When a titanium atom occupying a gallium lattice site (TiGa) in monoclinic Ga2O3 (charge 0, spin 1/2, on the Ga site with 6 O at a mean 2.00 Å, about Cs symmetry) is calculated with PBEsol on HSE06 geometries, the summed spin population Σρ(Ga) is 0.14 electrons, the summed spin population Σρ(O) is 0.20 electrons and the summed spin population Σρ(Ti) is 0.66 electrons.

We ran r²SCAN+rVV10//rev-vdW-DF2 on the dissociation of adsorbed MoOCl4 into adsorbed MoCl4 and O on Cl-precovered Mo(321) (7.2 Cl atoms per nm²) (1.11 nm² cell) (remark: this method puts whole depositions too far uphill; an adsorbed state may be short-lived; it may split as it lands; the layer rearranges into a higher form than its reference, and a lower one may exist) and found that its ΔrE for separately adsorbed species is -1.63 eV.

We ran PBEsol on r²SCAN geometries on zinc interstitial in amorphous Y2O3 (charge +2, mean over cells) (remark: not checked against measurements; a learned potential made the glass; a lower path may be missing; the glass settles at the lowest site, which raises the barrier) and found that its activation barrier for moving 10 Å from the ground-state site is 3.22 eV.

We ran PBEsol on HSE06 geometries on Ba on Hf's site next to Zr on Hf's site in monoclinic HfO2 (space group P21/c) (charge -1, spin 1/2, about C1 symmetry, nucleus: Zr with 7 O at 1.93 to 2.28 Å, part of the defect, 4.68 Å from the atom with the most spin) (remark: this charge is never the stable one; the isotropic part lacks core polarization) and found that its ⁹¹Zr anisotropic hyperfine coupling constant b (A∥ = a + 2b) is -0.08 MHz.

We ran PBEsol ΔSCF on r²SCAN+rVV10 geometries on a surface Al atom (bonded to 3 N, and to C of the adsorbate; 0.2 Å above the adsorbate-free surface's top heavy atom) beside reacted GaEt3 (split into C4H10Ga (on Al and N) and C2H5 (on Al)) on bare AlN(10-10) (coverage 1.08 per nm²) (remark: its lab check passed, but had no case like this; its calibration, in a metal, may not carry over; other products may be lower) and found that its BE(Al 2p3/2) relative to E_vac of the surface prior to adsorption (single-line experimental calibration) is 76.89 eV.

We ran BEEF-vdW on rescaled rev-vdW-DF2 geometries on H in place of one Cu atom 5.4 Å below the Cu(100) surface (H sits at the side of the vacancy, whose formation is included) (remark: the same calculation in rev-vdW-DF2 missed its lab check on pure metals) and found that its defect formation energy of substitutional H at Cu site, referenced to gaseous ½ H2 and elemental solid Cu is 1.37 eV.

We ran hybrid DFT (HSE06) on Ge on Zr's site next to Ta on Zr's site in monoclinic ZrO2 (space group P21/c) (charge 0, spin 1/2, about C1 symmetry, nucleus: Ge with 3 O at 1.84 to 1.86 Å, part of the defect and with the most spin) (remark: this charge is never the stable one; the isotropic part lacks core polarization) and found that its ⁷³Ge hyperfine principal value A1 (ordered by increasing magnitude) is -1049 MHz, its principal HFCC A(⁷³Ge), intermediate in magnitude is -1049 MHz and its principal ⁷³Ge HFCC of greatest magnitude is -1096 MHz.

When one S guest atom on a free-standing graphene sheet with a one-ring, six-atom pore whose 6 pore-edge carbons each hold one F is calculated with rev-vdW-DF2 on r²SCAN+rVV10 geometries (remark: r2SCAN+rVV10 missed the one such barrier measured; the atom probably desorbs more easily than it passes; partly strain, at r2SCAN+rVV10's lattice constant), the activation energy for crossing the sheet from the site where it lands is 1.77 eV.

We ran r²SCAN+rVV10 on the etch step (*Ge)(*GeF)(*Si)SiF + H(g) → (*GeF)(*Si)SiHF + *Ge• (H• breaking the Si-Ge back bond, from the Si side) on (2×1) Si0.5Ge0.5(100) with one fluorine atom chemisorbed on each atom of the surface dimers (at a site with one Si that starts bonded to F at 1.59, Si at 2.35, Ge at 2.39 and Ge at 2.47 Å, whose 2.39 Å bond breaks, 1.22 nm² cell) (remark: one random arrangement of the alloy) and found that its ΔZPE of reaction, from isolated reactants to product is 0.20 eV.

We ran HSE06 + transition-state theory with a kT/h prefactor on a silicon dangling bond with three carbon back bonds near the interface between SiO2 and the polar surfaces of 4H-SiC (0.8 Å into the 4H-SiC from interface 1, the Si face, (0001), of 4H-SiC against SiO2, total charge 0, reaction: Si-F → bare Si + F in a nearby bond) (remark: one path at one site in one model; the bonds that change differ from those named; not checked against measurements) and found that its log₁₀ of the forward reaction rate constant, s⁻¹, at 125 °C is -11.5, its log₁₀ of the forward reaction rate constant, s⁻¹, at 400 °C is -1.3, its log10 k_reverse (s⁻¹) at 125 °C is 8.9 and its log10 k_reverse (s⁻¹) at 400 °C is 10.8.

When CH2CH(CH2)O(a) → CH2CHCH2(a) + O(a) on the Rh(100) facet is calculated with r²SCAN+rVV10//rev-vdW-DF2 (remark: not checked against measurements), the ΔrE for separately adsorbed species is -0.73 eV.

When the gas-phase reaction TaCl2F3 + HCl → TaCl3F2 + HF is calculated with ωB97M-V//ωB97X-D3(BJ), the κ_Eckart (highest TS, 100 °C) is 1, the κ_Eckart (highest TS, 200 °C) is 1, the κ_Eckart (highest TS, 300 °C) is 1 and the κ_Eckart (highest TS, 400 °C) is 1.

We ran PBE0-D3(BJ)//ωB97X-D3(BJ) on the reactant complex of the gas-phase oxidative addition Pt(CH3)2(cod) + HF → PtH(CH3)2(cod)F (singlet; cod: 1,5-cyclooctadiene) (remark: not checked against measurements) and found that its ΔH(298 K) relative to separated reactants is -31.9 kJ/mol.

We ran r²SCAN+rVV10 on the reaction O-Fe(iPr-amd)* + H2O + H2O → O-Fe(OH)* + HiPr-amd + H2O (co-reactant's ligand exchange; following O-H* + Fe(iPr-amd)2 → O-Fe(iPr-amd)* + HiPr-amd; the grafted Fe is bonded to one O and one OH of the surface; iPr-amd = N,N'-diisopropylacetamidinato) on α-cristobalite SiO2(101) with 4.9 single silanols per nm² (1.63 nm² cell) (remark: this method missed its lab check on barriers) and found that its forward reaction barrier from the adsorbed state is 0.28 eV, its ETS relative to separated reactants is -1.15 eV, its activation energy of the reverse reaction starting from the adsorbed products is 0.33 eV and its overall energy barrier including desorption (largest rise from any state to a later one) is 2.14 eV.

When Al on Si's site next to F on O's site in HfSiO4 (space group I41/amd) (charge -1, spin 1/2, about Cs symmetry, nucleus: Si with 4 O at 1.60 to 1.63 Å, 3.6 Å from the atom with the most spin) is calculated with hybrid DFT (HSE06) (remark: this charge is never the stable one; the isotropic part lacks core polarization), the isotropic hyperfine constant a(²⁹Si) is -0.57 MHz and the anisotropic ²⁹Si hyperfine constant b (A∥ = a + 2b) is -1.09 MHz.

When Pca2₁ HfO2 with 6.25% Er on cation sites, compensated by vacancies on 1.56% of O sites (clamped to the polar phase's (001) plane at -2% biaxial strain, in its own lowest orientation, one quasi-random Hf30Er2O63 cell) is calculated with r²SCAN+rVV10, the volume per cation is 33.36 Å³ and the half the trace of the in-plane stress tensor (tensile positive) is -1.1 GPa.

We ran r²SCAN+rVV10 with HSE06 band edges on a manganese atom occupying a molybdenum lattice site (MnMo) in 2H-MoSe2 (space group #194) (remark: less sure for a partly filled d or f shell; this method missed its lab check) and found that its trap level Et − Ev (0/−1) is 0.85 eV and its trap depth Ec − Et (0/−1) is 0.55 eV.

We ran r²SCAN with a full core hole on the O atom (of those within 4 Å) whose 1s level changes most at an O vacancy (charge 0) in amorphous indium zinc oxide with an atomic In:Zn ratio of 2:1 (remark: such values missed their lab check; a learned potential made the glass; some sites may ionize in a larger cell; some sites aren't minima in HSE06; some sites include a lasting rearrangement of the glass) and found that its center of gravity of the O K-edge absorption between 528 and 548 eV, averaged over the 6 sites with 3 In and 1 Zn nearest neighbors (1 eV broadening, calibrated against the experimental ZnO peak) is 538.13 eV, its O K-edge XAS centroid (528–548 eV, 1 eV broadening, calibrated to the measured ZnO peak, averaged over the 5 O sites bonded to 4 In) is 537.98 eV, its average defect-induced shift in the oxygen K-edge absorption onset over 23 sites, each referenced to the same atom without the defect is -0.30 eV, its defect-induced shift of the O K-edge XAS onset for the same atom (lowest of 23 sites) is -1.13 eV, its O K-edge absorption onset shift relative to the same atom without the defect, maximum over 23 sites is 0.53 eV and its site-to-site variation in the shift of the oxygen K-edge onset (1σ, 23 sites) is 0.37 eV.

We ran RPBE on a single Ga adatom on Fe(100) and found that its d(ad–Fe), shortest, most stable site is 2.51 Å, its vertical distance above the outermost atom of the clean surface, at the minimum-energy site is 1.35 Å, its QTAIM (Bader) charge at the minimum-energy site is -0.17 e and its adatom local spin magnetic moment, magnitude, by Hirshfeld analysis at the energetically most favourable site is 0.27 Bohr magnetons.

We ran HSE06 ΔSCF on an Al atom (bonded to 4 O at 1.72 to 1.77 Å; 2.0 Å from the defect's centre; 1.1 Å into the amorphous Al2O3 from the interface) at an O vacancy (charge +2; 0.5 Å into the amorphous Al2O3 from the interface) in a stack of a-ZrO2/a-Al2O3 stack (remark: atoms' shifts narrowly missed their lab check; one small model of the interface; includes a wider rearrangement of the stack; the frozen core made Al's shifts 12% off in test molecules) and found that its Al 2p chemical shift from the average binding energy in the bulk-like region of the amorphous Al2O3 in the absence of the defect is 0.06 eV.

When the reaction O-Sn(OMe)3* + H2O → O-Sn(OH)(OMe)2* + MeOH (co-reactant's ligand exchange; following O-H* + Sn(OMe)4 → O-Sn(OMe)3* + MeOH; the grafted Sn is bonded to one O and one OH of the surface) on hydroxylated wurtzite ZnO(0001) (5.6 bridging OH nm⁻²) (1.08 nm² cell) is calculated with transition-state theory on RPBE//r²SCAN+rVV10 (remark: r2SCAN+rVV10 missed its lab check on barriers; a higher saddle may lie on the way; the barrier may be largely the molecule's release from another site; the polar slab has an unscreened field), the log10 of the number of barrier crossings per second per free site from the gas at 1 Torr, 200 °C is 1.7, the log10 of the number of barrier crossings per second per free site from the gas at 1 Torr, 300 °C is 1.7, the log10 of the number of barrier crossings per second per free site from the gas at 1 Torr, 400 °C is 1.8, the log₁₀ of the first-order rate constant for reaction from the adsorbed state, in s⁻¹, at 100 °C is 7.8, the log₁₀ of the first-order rate constant for reaction from the adsorbed state, in s⁻¹, at 200 °C is 9.1 and the log₁₀ of the first-order rate constant for reaction from the adsorbed state, in s⁻¹, at 300 °C is 10.0.

We ran HISS on O-vacancy defect in an a-In-Zn-O film composition of In:Zn = 1:1 (atomic) (25 sampled sites that can trap electrons, Fermi level at the conduction band minimum) (remark: a learned potential made the glass; not checked against measurements) and found that its proportion of sites with equilibrium charge state +2 is 56 % and its proportion of sites with equilibrium charge state 0 is 44 %.

When the F-43m phase of GaP with S-for-P substitution at 6.25% of the P positions (doping level 1.5×10²¹ cm⁻³) (periodic array of neutral dopants, at the undoped r2SCAN lattice, no spin-orbit coupling) is calculated with TASK on r²SCAN geometries (remark: not checked against measurements), the height of the L valley above the bottom of the conduction band in the pure host is 0.239 eV, the shift of the L-point conduction band valley relative to EC after doping is -0.003 eV, the energy of the zone-centre electron valley measured from the conduction-band edge, without doping is 0.808 eV and the doping-induced change in the conduction valley offset EΓ − Ec is -0.159 eV.

When H interstitial in 1:1:1 (In:Sn:Zn) amorphous In-Sn-Zn oxide (150-atom sample no. 2) is calculated with HISS + transition-state theory with r²SCAN prefactors (remark: a learned potential made the glass; the activation energy is too high, to judge by measurements on In-Ga-Zn oxides), the log10(D [cm²/s]) (q = +1, T = 100 °C) is -24.3, the log10(D [cm²/s]) (q = +1, T = 200 °C) is -19.3, the log10(D [cm²/s]) (q = +1, T = 300 °C) is -16.0 and the log10(D [cm²/s]) (q = +1, T = 400 °C) is -13.7.